Relaxed structures from a DFT study of an As vacancy near the interface of Al2O3 on In0.5Ga0.5As(110)

They can include metastable forms and reference structures, such as a clean host or a free molecule. Learned potentials proposed many of the starting structures, and made any amorphous part.

A periodic cell (Al60As53Ga30H4In24O90, net moment 1 μB), relaxed in HSE06:
261
Lattice="11.849 0 0 0 12.4576 0 0.4713 -0.3127 30.4117" pbc="T T T"
As 1.861 4.268 0.079
As 1.818 8.301 0.14
As 1.927 0.18 0.192
As 7.462 8.283 0.237
Ga 3.298 2.355 0.512
As 7.874 4.124 0.453
Ga 3.31 6.288 0.459
Ga 2.924 10.412 0.629
Ga 9.165 1.906 0.654
Ga 8.981 6.457 0.682
Ga 9.064 10.019 0.791
As 7.875 12.274 0.854
H 8.718 12.305 2.116
In 0.464 4.169 2.281
In 0.434 -0.008 2.366
In 0.449 8.255 2.379
As 10.625 6.214 2.503
In 6.198 8.283 2.518
As 4.555 10.334 2.516
As 10.695 2.082 2.551
As 4.666 2.178 2.559
In 6.298 4.217 2.582
As 4.623 6.217 2.584
As 10.688 10.321 2.595
In 6.013 -0.011 2.716
As 1.883 4.162 4.532
As 1.921 -0.01 4.555
As 7.827 -0.011 4.641
Ga 3.255 2.102 4.594
Ga 9.242 2.056 4.594
As 7.914 4.156 4.622
Ga 3.311 6.199 4.633
Ga 9.271 6.241 4.601
As 1.922 8.257 4.572
As 7.868 8.302 4.56
Ga 3.252 10.351 4.607
Ga 9.241 10.373 4.62
As 4.677 2.062 6.639
In 0.338 4.134 6.637
As 4.686 10.352 6.633
In 0.363 -0.015 6.655
In 6.266 -0.018 6.73
As 10.607 2.047 6.668
In 6.289 4.129 6.676
As 4.698 6.202 6.673
As 10.608 6.217 6.692
In 0.351 8.285 6.659
In 6.29 8.28 6.65
As 10.615 10.369 6.677
As 1.966 -0.032 8.737
Ga 9.248 2.044 8.739
Ga 3.32 2.057 8.7
As 1.951 4.129 8.72
Ga 3.325 6.204 8.711
As 1.955 8.279 8.744
As 7.888 8.282 8.736
Ga 3.338 10.347 8.695
Ga 9.256 10.357 8.737
As 7.885 -0.031 8.78
As 7.891 4.122 8.753
Ga 9.247 6.207 8.767
As 4.72 2.035 10.748
As 4.725 6.193 10.749
As 4.723 10.332 10.744
In 0.387 -0.034 10.834
As 10.649 2.044 10.787
In 0.375 4.121 10.814
In 6.318 4.118 10.836
As 10.642 6.194 10.844
In 6.331 8.256 10.832
As 10.64 10.345 10.79
In 6.308 -0.036 10.863
In 0.385 8.269 10.851
Ga 3.343 2.034 12.775
Ga 3.331 6.155 12.758
Ga 3.313 10.338 12.754
Ga 9.261 10.347 12.832
As 1.946 -0.056 12.943
As 7.948 0.008 12.914
Ga 9.357 2.054 12.891
As 1.961 4.098 12.891
As 7.951 4.12 12.911
As 7.96 8.223 12.914
Ga 9.373 6.16 12.98
As 1.961 8.246 12.95
As 4.848 10.368 14.648
As 4.75 1.999 14.826
As 4.685 6.144 14.811
As 10.827 2.16 14.937
In 6.284 4.076 14.927
In 6.269 8.208 14.912
As 10.545 10.289 14.931
In 0.289 -0.096 15.046
In 6.413 -0.064 15.036
As 10.802 6.096 15.136
In 0.394 8.326 15.108
In 0.933 4.234 15.353
Ga 2.723 2.259 16.169
Ga 2.823 6.554 16.356
Ga 9.156 1.569 16.593
Ga 3.61 10.604 16.68
As 8.037 3.83 16.91
Ga 8.989 10.121 16.853
As 2.086 0.071 17
Ga 9.234 6.048 17.065
As 7.646 7.99 17.115
As 2.068 8.763 17.163
As 7.722 12.24 17.306
H 4.64 10.797 17.859
H 7.147 3.768 18.129
O 3.264 6.17 18.173
O 10.232 9.862 18.309
O 10.625 0.426 18.837
O 9.988 5.72 18.805
Al 3.524 7.659 19.236
Al 10.922 11.243 19.171
O 11.648 3.075 19.26
O 4.95 3.792 19.308
Al 3.759 5.059 19.384
O 4.986 8.762 19.395
Al 2.337 -0.078 19.453
Al 11.03 4.583 19.638
Al 6.946 8.337 19.564
O 0.757 11.009 19.553
O 3.92 0.949 19.695
O 7.886 9.836 19.731
Al 9.583 9.062 19.789
Al 11.366 1.53 19.912
O 8.62 7.577 19.872
O 5.968 11.425 20.145
O 2.63 3.958 20.192
O 3.095 10.864 20.214
Al 3.905 2.606 20.314
O 4.327 6.433 20.322
O 2.047 8.088 20.337
Al 4.72 10.241 20.305
O 1.222 1.028 20.404
Al 8.85 5.912 20.364
Al 1.669 9.841 20.435
O 7.129 5.358 20.538
O 0.447 5.553 20.563
Al 5.566 0.567 20.695
Al 6.129 3.928 20.66
O 11.121 8.455 20.725
O 10.03 10.712 20.718
O 9.715 4.264 20.78
Al 7.699 11.216 20.761
Al 0.567 7.278 21.023
O 7.667 0.51 21.063
O 5.705 2.286 21.098
O 6.538 7.897 21.324
Al 1.551 4.476 21.515
Al 5.651 6.355 21.519
O 10.468 1.275 21.588
Al 1.677 1.702 21.94
O 3.278 2.299 21.981
O 5.199 4.619 21.965
Al 11.047 9.96 21.99
Al 8.711 1.428 22.11
O 1.052 9.911 22.114
O 4.871 9.933 22.106
O 4.739 0.253 22.228
O 9.363 6.21 22.185
O 0.764 3.137 22.425
O 7.594 10.44 22.406
Al 9.585 4.44 22.503
Al 6.399 9.109 22.571
O 8.361 3.115 22.743
O 2.409 5.363 22.763
O 0.352 7.04 22.803
Al 11.173 0.48 23.047
O 1.158 0.496 23.106
Al 4.659 1.918 23.098
O 4.905 6.697 23.082
Al 10.42 7.243 23.145
O 10.286 8.955 23.238
Al 4.634 11.308 23.223
O 10.884 11.277 23.28
Al 4.151 5.061 23.397
O 8.756 0.445 23.628
Al 1.814 9.683 23.706
O 10.804 4.436 23.764
Al 1.781 6.597 23.944
O 2.682 8.172 23.866
Al 7.788 11.388 23.948
O 6.238 1.83 23.998
O 4.222 3.467 24.13
O 3.131 10.852 24.149
O 6.069 8.648 24.215
O 6.065 11.613 24.196
Al 12.003 3.034 24.269
Al 7.283 3.216 24.251
O 10.897 1.603 24.363
Al 4.342 7.676 24.411
O 3.833 0.968 24.515
Al 2.07 0.693 24.611
Al 10.589 10.108 24.622
O 6.73 4.735 24.761
O 10.006 6.824 24.785
O 3.461 6.038 24.919
O 0.569 9.759 24.915
O 1.78 2.371 24.97
O 8.747 10.337 24.981
Al 9.245 1.254 25.221
Al 11.031 5.369 25.318
Al 5.79 0.571 25.352
O 8.555 2.877 25.444
O 0.758 6.349 25.425
Al 3.635 2.661 25.57
O 7.587 0.362 25.942
O 11.821 3.839 25.854
Al 6.404 8.456 25.942
Al 3.184 11.085 25.984
O 1.845 -0.217 26.069
O 4.654 8.225 26.122
O 7.365 6.973 26.188
Al 9.105 7.029 26.282
O 4.811 11.508 26.331
Al 6.668 5.28 26.401
O 10.651 10.305 26.407
O 5.086 1.882 26.48
Al 3.623 5.565 26.639
O 2.891 3.922 26.71
O 9.987 5.603 26.825
O 2.405 9.746 26.838
Al 0.544 9.959 26.779
Al 8.86 10.089 26.798
O 9.854 1.341 26.891
O 7.007 9.789 26.923
Al 1.196 3.606 27.107
Al 8.765 3.022 27.222
O 5.191 5.488 27.165
Al 1.049 6.777 27.163
O 2.761 6.945 27.419
O 9.313 8.381 27.364
Al 3.577 8.565 27.539
O 7.497 4.25 27.613
O 12.045 8.259 27.579
Al 7.836 0.296 27.713
Al 5.647 10.708 27.687
O 0.802 1.963 27.788
Al 1.638 0.307 27.911
O 0.622 5.191 27.912
O 8.959 11.418 28.025
O 12.242 11.435 28.002
O 3.306 0.621 28.071
Al 4.913 1.163 28.114
Al 10.944 1.822 28.168
O 6.197 -0.177 28.32
O 7.833 1.93 28.321
O 10.235 3.45 28.307
Al 10.749 5.141 28.351
O 4.607 9.588 28.493
Al 10.58 8.239 28.637
Al 10.621 11.453 28.793
Al 6.813 3.238 29.023
O 5.287 2.386 29.341
O 10.501 6.571 29.345
O 10.646 0.699 29.47
O 10.572 9.793 29.504
H 4.928 5.981 29.791

A periodic cell (Al60As53Ga30H4In24O90, charge -1), relaxed in HSE06:
261
Lattice="11.849 0 0 0 12.4576 0 0.4713 -0.3127 30.4117" pbc="T T T"
As 1.86 4.267 0.089
As 1.823 8.3 0.144
As 1.929 0.174 0.195
As 7.474 8.28 0.24
Ga 3.293 2.351 0.523
As 7.881 4.122 0.455
Ga 3.313 6.285 0.466
Ga 9.173 1.905 0.658
Ga 8.994 6.452 0.682
Ga 2.922 10.41 0.654
Ga 9.075 10.018 0.791
As 7.882 12.273 0.857
H 8.722 12.301 2.121
In 0.473 4.168 2.298
In 0.441 -0.008 2.377
In 0.457 8.254 2.389
As 10.631 6.213 2.508
In 6.207 8.281 2.525
As 4.562 10.333 2.526
As 10.7 2.082 2.556
As 4.669 2.178 2.564
In 6.303 4.216 2.588
As 4.627 6.218 2.588
As 10.693 10.32 2.598
In 6.021 -0.01 2.727
As 1.887 4.163 4.549
As 1.926 -0.009 4.564
As 7.831 -0.01 4.65
Ga 3.263 2.103 4.607
Ga 9.248 2.058 4.607
As 7.917 4.157 4.627
Ga 3.318 6.2 4.645
Ga 9.277 6.242 4.611
As 1.926 8.257 4.583
As 7.871 8.303 4.567
Ga 3.259 10.351 4.623
Ga 9.246 10.373 4.629
As 4.68 2.066 6.65
As 4.69 10.354 6.647
In 0.367 -0.011 6.67
In 6.271 -0.015 6.747
As 10.61 2.05 6.677
In 0.345 4.137 6.665
In 6.294 4.132 6.691
As 4.7 6.203 6.684
As 10.611 6.218 6.7
In 0.357 8.286 6.679
In 6.295 8.281 6.665
As 10.62 10.371 6.682
As 1.966 -0.027 8.748
Ga 3.322 2.061 8.72
As 1.948 4.132 8.749
Ga 3.328 6.206 8.732
As 7.894 8.287 8.742
Ga 3.336 10.35 8.714
As 7.889 -0.028 8.793
Ga 9.256 2.049 8.761
As 7.896 4.124 8.76
Ga 9.255 6.209 8.787
As 1.954 8.279 8.762
Ga 9.264 10.361 8.751
As 4.719 2.036 10.759
As 10.648 2.05 10.808
In 6.318 4.119 10.849
As 4.736 6.202 10.754
In 6.328 8.27 10.839
As 4.709 10.338 10.762
As 10.652 10.35 10.794
In 0.391 -0.023 10.857
In 6.303 -0.038 10.879
In 0.377 4.129 10.866
As 10.636 6.197 10.862
In 0.389 8.266 10.885
Ga 3.353 2.037 12.804
Ga 3.368 6.163 12.789
Ga 3.295 10.341 12.786
Ga 9.269 10.348 12.839
As 7.948 -0.001 12.914
Ga 9.361 2.042 12.93
As 1.988 4.112 12.921
As 7.945 4.109 12.91
As 7.959 8.239 12.901
As 1.937 -0.045 12.967
Ga 9.344 6.165 13.003
As 1.96 8.239 12.982
As 4.847 10.372 14.663
As 4.741 2 14.852
As 10.829 2.225 14.949
In 6.253 4.097 14.911
As 4.69 6.18 14.854
In 6.271 8.213 14.897
As 10.558 10.288 14.931
In 6.398 -0.05 15.03
In 0.249 -0.055 15.069
As 10.77 6.059 15.111
In 0.372 8.29 15.152
In 1.157 4.462 15.443
Ga 2.657 2.269 16.161
Ga 2.711 6.479 16.35
Ga 9.125 1.568 16.524
Ga 3.602 10.599 16.7
Ga 8.984 10.124 16.834
As 8.005 3.826 16.896
As 2.089 0.061 16.995
Ga 9.21 6.04 17.03
As 7.643 7.995 17.104
As 2.098 8.758 17.177
As 7.719 12.241 17.297
H 4.638 10.812 17.879
H 7.109 3.754 18.112
O 3.253 6.152 18.171
O 10.225 9.86 18.304
O 10.62 0.422 18.848
O 9.975 5.709 18.788
Al 3.514 7.651 19.194
Al 10.913 11.238 19.164
O 11.665 3.075 19.281
O 4.94 3.78 19.313
Al 2.33 -0.087 19.436
Al 3.751 5.053 19.377
O 4.99 8.75 19.384
Al 6.934 8.329 19.539
Al 11.02 4.58 19.621
O 0.741 11.006 19.57
O 3.919 0.944 19.702
O 7.874 9.827 19.725
Al 9.569 9.056 19.774
Al 11.371 1.524 19.908
O 8.612 7.57 19.861
O 5.968 11.426 20.145
O 2.623 3.952 20.195
O 3.091 10.858 20.208
Al 3.895 2.602 20.311
Al 8.842 5.904 20.337
O 4.322 6.43 20.311
O 2.042 8.073 20.34
Al 4.719 10.238 20.271
O 1.225 1.021 20.406
Al 1.67 9.826 20.412
O 7.124 5.348 20.531
O 0.431 5.55 20.56
Al 5.553 0.563 20.689
Al 6.123 3.921 20.654
O 11.107 8.45 20.723
O 10.01 10.708 20.714
Al 7.706 11.215 20.746
O 9.706 4.256 20.766
Al 0.56 7.276 21.011
O 7.671 0.507 21.062
O 5.702 2.28 21.11
O 6.539 7.886 21.312
Al 1.537 4.473 21.504
Al 5.644 6.351 21.501
O 10.472 1.276 21.592
Al 1.679 1.698 21.936
O 3.277 2.298 21.985
O 5.197 4.615 21.961
Al 11.045 9.957 21.971
Al 8.715 1.424 22.104
O 1.049 9.904 22.101
O 4.872 9.926 22.086
O 4.738 0.251 22.232
O 9.357 6.207 22.171
O 0.765 3.131 22.43
O 7.592 10.436 22.396
Al 9.578 4.441 22.486
Al 6.399 9.102 22.548
O 8.362 3.111 22.74
O 2.4 5.356 22.757
O 12.195 7.037 22.796
Al 11.178 0.479 23.043
O 1.163 0.501 23.114
Al 4.666 1.919 23.088
O 4.901 6.694 23.071
Al 10.413 7.245 23.125
O 10.287 8.957 23.231
Al 4.643 11.294 23.206
O 10.887 11.276 23.269
Al 4.143 5.06 23.382
O 8.753 0.442 23.627
Al 1.813 9.683 23.687
O 10.795 4.436 23.75
Al 1.775 6.597 23.93
O 2.678 8.17 23.857
Al 7.787 11.381 23.931
O 6.239 1.83 23.999
O 4.227 3.471 24.127
O 3.14 10.843 24.137
Al 7.288 3.214 24.245
O 6.07 8.648 24.198
O 6.065 11.609 24.194
Al 11.993 3.035 24.256
O 10.896 1.597 24.362
Al 4.339 7.675 24.395
O 3.831 0.981 24.519
Al 2.071 0.708 24.617
Al 10.593 10.11 24.609
O 6.745 4.734 24.761
O 10.002 6.826 24.771
O 3.458 6.039 24.91
O 0.575 9.764 24.906
O 1.772 2.38 24.992
O 8.75 10.339 24.972
Al 9.243 1.248 25.217
Al 5.793 0.57 25.347
Al 11.025 5.372 25.301
O 8.557 2.872 25.441
O 0.755 6.348 25.414
Al 3.65 2.663 25.568
O 11.807 3.841 25.839
O 7.586 0.362 25.944
Al 6.404 8.458 25.925
Al 3.186 11.077 25.965
O 1.854 -0.22 26.065
O 4.654 8.226 26.106
O 7.367 6.977 26.18
Al 9.107 7.033 26.27
O 4.807 11.512 26.329
Al 6.673 5.282 26.397
O 10.654 10.304 26.396
O 5.098 1.883 26.48
Al 3.627 5.567 26.628
O 2.901 3.923 26.705
O 9.989 5.608 26.816
O 2.408 9.744 26.83
Al 0.547 9.957 26.768
Al 8.863 10.09 26.788
O 9.855 1.336 26.888
O 7.008 9.79 26.909
Al 1.2 3.592 27.067
Al 8.766 3.019 27.217
O 5.195 5.496 27.155
Al 1.05 6.77 27.151
O 2.762 6.944 27.41
O 9.317 8.382 27.356
Al 3.58 8.563 27.526
O 7.499 4.249 27.612
O 12.048 8.255 27.569
Al 7.838 0.294 27.712
Al 5.648 10.707 27.678
O 0.801 1.961 27.775
Al 1.642 0.308 27.902
O 0.629 5.181 27.894
O 8.961 11.414 28.021
O 12.246 11.434 27.994
O 3.304 0.646 28.073
Al 4.918 1.167 28.114
Al 10.946 1.821 28.162
O 6.198 -0.18 28.318
O 7.839 1.928 28.321
O 10.236 3.45 28.298
Al 10.757 5.138 28.337
O 4.615 9.58 28.479
Al 10.584 8.236 28.629
Al 10.626 11.451 28.788
Al 6.821 3.237 29.025
O 5.296 2.388 29.34
O 10.509 6.567 29.334
O 10.652 0.697 29.465
O 10.578 9.791 29.497
H 4.927 5.975 29.792

A periodic cell (Al60As53Ga30H4In24O90, charge -1), relaxed in HSE06:
261
Lattice="11.849 0 0 0 12.4576 0 0.4713 -0.3127 30.4117" pbc="T T T"
As 1.649 4.112 0.161
As 1.654 8.203 0.191
As 7.39 8.279 0.187
As 1.633 12.399 0.33
As 7.863 4.162 0.459
Ga 3.118 6.154 0.49
Ga 9.121 1.93 0.642
Ga 8.934 6.487 0.685
Ga 8.965 10.062 0.73
Ga 2.751 10.271 0.838
As 7.781 12.303 0.825
Ga 2.758 2.067 0.855
H 8.59 12.321 2.109
In 0.257 4.098 2.382
In 0.31 8.19 2.442
In 6.147 4.126 2.506
In 6.093 8.175 2.473
In 0.192 12.316 2.519
As 10.528 1.998 2.631
As 4.489 2.076 2.586
As 4.474 6.125 2.573
As 10.479 6.172 2.565
As 4.443 10.218 2.609
As 10.478 10.205 2.642
In 5.873 12.361 2.69
Ga 9.039 1.947 4.644
As 7.698 4.035 4.611
As 1.724 4.053 4.589
Ga 9.069 6.119 4.635
As 1.779 8.153 4.61
As 7.658 8.169 4.588
As 1.762 12.33 4.628
Ga 3.099 1.988 4.659
Ga 3.164 6.086 4.653
Ga 3.109 10.241 4.7
Ga 9.023 10.24 4.651
As 7.632 12.33 4.654
As 4.483 1.932 6.7
As 10.414 1.913 6.701
In 0.152 4.001 6.696
In 6.099 3.996 6.699
As 4.498 6.058 6.715
As 10.409 6.075 6.709
In 0.153 8.146 6.661
In 6.09 8.134 6.699
As 4.505 10.22 6.73
As 10.412 10.227 6.684
In 0.162 12.3 6.705
In 6.077 12.312 6.761
Ga 3.084 1.907 8.748
As 1.742 8.12 8.734
Ga 9.058 1.891 8.787
As 1.71 3.972 8.807
As 7.691 3.96 8.771
Ga 3.102 6.037 8.76
Ga 9.051 6.041 8.798
As 7.688 8.121 8.769
Ga 3.116 10.193 8.784
Ga 9.052 10.2 8.752
As 1.741 12.27 8.787
As 7.687 12.275 8.805
As 4.483 1.859 10.763
In 6.081 3.926 10.841
As 4.508 6.011 10.778
In 12.001 8.084 10.82
As 4.5 10.155 10.829
As 10.412 10.171 10.796
As 10.409 1.862 10.859
As 10.406 6.006 10.872
In 6.098 8.076 10.86
In 12.015 12.247 10.897
In 6.066 12.255 10.869
In 12.006 3.938 10.96
Ga 3.16 1.855 12.835
Ga 3.154 5.965 12.83
Ga 8.945 10.186 12.789
As 7.635 3.904 12.937
As 1.75 8.036 12.869
As 7.697 8.032 12.93
Ga 3.109 10.123 12.881
Ga 9.072 1.846 12.96
As 1.785 3.913 13.016
Ga 9.059 5.929 12.979
As 1.766 12.213 12.972
As 7.618 12.253 12.955
In 11.772 7.973 14.768
As 10.304 10.105 14.781
As 4.581 1.776 14.87
As 10.682 2.044 14.888
As 4.494 10.045 14.934
In 6.002 3.947 15.016
As 10.535 5.693 14.967
As 4.382 6.015 14.967
In 6.089 7.98 15.006
In 11.862 12.178 14.988
In 6.109 12.125 15.14
In 1.058 4.083 15.63
Ga 2.508 1.818 16.178
Ga 8.957 1.51 16.457
Ga 2.374 6.303 16.539
Ga 2.764 9.818 16.671
Ga 8.943 10.065 16.82
As 7.891 3.754 16.909
Ga 9.161 5.979 16.989
As 1.017 8.224 17.043
As 1.82 12.085 16.968
As 7.602 7.929 17.165
As 7.642 12.143 17.28
H 3.506 9.276 18.119
H 7.078 3.547 18.166
O 3.38 6.507 18.208
O 10.291 9.971 18.256
O 10.029 5.717 18.717
O 10.664 0.528 18.878
Al 11.019 11.341 19.096
O 3.661 1.271 19.205
O 5.013 4.06 19.164
Al 2.369 0.088 19.314
O 11.816 3.18 19.258
Al 3.807 7.938 19.257
Al 3.845 5.321 19.369
O 5.263 9.032 19.534
Al 11.169 4.693 19.564
Al 7.077 8.431 19.626
Al 9.727 9.11 19.724
O 8.054 9.885 19.716
O 0.782 11.039 19.664
Al 11.475 1.637 19.89
O 8.777 7.643 19.86
Al 4.05 2.71 20.036
O 6.292 11.61 20.112
O 2.763 4.155 20.151
O 3.266 11.106 20.167
Al 9.001 5.981 20.313
O 4.555 6.634 20.32
O 2.237 8.287 20.292
O 1.272 1.081 20.396
Al 4.94 10.556 20.358
Al 6.234 4.096 20.458
O 7.276 5.492 20.511
O 0.564 5.706 20.513
Al 1.889 10.028 20.472
O 5.987 2.393 20.608
O 11.246 8.589 20.708
O 10.073 10.842 20.707
Al 6.27 0.723 20.802
O 9.896 4.364 20.764
Al 8.119 11.253 20.762
Al 0.74 7.444 20.942
O 8.036 0.599 21.112
O 6.727 8.016 21.411
Al 1.682 4.623 21.457
Al 5.866 6.45 21.527
O 10.69 1.426 21.614
Al 1.903 1.821 21.831
O 3.537 2.361 21.783
O 5.368 4.656 21.9
Al 11.204 10.092 21.925
O 5.142 0.467 22.09
O 1.215 10.016 22.122
O 5.024 10.211 22.134
Al 8.999 1.583 22.171
O 9.54 6.316 22.161
O 1.017 3.244 22.419
O 7.785 10.572 22.414
Al 9.796 4.57 22.481
Al 6.518 9.308 22.569
O 2.563 5.482 22.72
O 0.531 7.179 22.749
O 8.584 3.241 22.755
O 1.403 0.617 23.041
Al 11.449 0.597 23.011
Al 4.801 2.041 23.037
O 5.09 6.735 23.086
Al 10.593 7.379 23.089
O 10.452 9.092 23.203
O 11.06 11.412 23.24
Al 4.748 11.638 23.238
Al 4.297 5.133 23.324
O 8.932 0.586 23.668
O 11.029 4.541 23.736
Al 1.963 9.759 23.696
O 2.855 8.262 23.843
Al 1.94 6.704 23.908
Al 7.95 11.532 23.936
O 6.378 1.996 23.964
O 4.301 3.532 24.075
O 3.25 10.928 24.134
O 4.053 0.821 24.213
Al 0.392 3.141 24.242
Al 7.478 3.336 24.221
O 6.178 8.769 24.192
O 6.237 11.752 24.189
O 11.135 1.708 24.337
Al 4.511 7.755 24.376
Al 2.313 0.738 24.543
Al 10.739 10.237 24.583
O 6.87 4.831 24.728
O 10.188 6.936 24.738
O 3.603 6.118 24.898
O 0.716 9.872 24.906
O 2.035 2.413 24.955
O 8.895 10.471 24.962
Al 9.477 1.395 25.208
Al 5.925 0.695 25.315
Al 11.224 5.483 25.285
O 8.762 3.008 25.409
O 0.924 6.489 25.41
Al 3.7 2.91 25.589
O 12.063 3.961 25.824
Al 6.546 8.576 25.911
Al 3.328 11.124 25.945
O 7.688 0.539 25.951
O 2.082 -0.081 26.062
O 7.528 7.095 26.127
O 4.802 8.287 26.101
Al 9.274 7.145 26.228
O 4.927 11.596 26.316
O 4.98 1.895 26.379
Al 6.837 5.406 26.353
O 10.782 10.406 26.378
Al 3.78 5.723 26.633
O 2.993 4.102 26.745
O 10.17 5.723 26.786
O 2.526 9.825 26.827
Al 0.661 10.048 26.762
Al 8.992 10.206 26.771
O 10.08 1.489 26.859
O 7.138 9.91 26.9
O 5.357 5.582 27.123
Al 8.969 3.138 27.185
Al 1.312 3.756 27.195
Al 1.188 6.908 27.155
O 9.443 8.489 27.333
O 2.901 7.07 27.431
O 7.709 4.387 27.541
Al 3.736 8.669 27.499
O 12.159 8.371 27.58
Al 7.921 0.42 27.708
Al 5.766 10.825 27.679
Al 1.771 0.411 27.833
O 0.945 2.065 27.784
O 0.747 5.345 27.937
O 0.505 11.558 27.951
O 9.078 11.553 27.982
Al 4.954 1.298 28.113
Al 11.089 1.93 28.211
O 6.286 -0.04 28.301
O 3.386 0.652 28.32
O 8.048 2.056 28.286
O 10.409 3.579 28.309
Al 10.867 5.282 28.353
O 4.754 9.667 28.459
Al 10.685 8.342 28.634
Al 10.731 11.558 28.778
Al 6.966 3.374 28.904
O 5.445 2.637 29.069
O 10.543 6.683 29.35
O 10.715 0.79 29.484
O 10.61 9.898 29.499
H 4.658 5.851 29.749
